Calculated properties

| Crystal | Space group | Case | Functional | Result |
|---|---|---|---|---|
| CuAl2-type CrSb2 | - | spin-restricted | DFT-PBE | average DOS within approximately ±0.4 eV of the Fermi level 1.164 states/eV per atom |
| V2N | I41/amd | lattice fixed to that of Mo2N | DFT-PBEsol | average DOS within approximately ±0.2 eV of the Fermi level 1.043 states/eV per atom |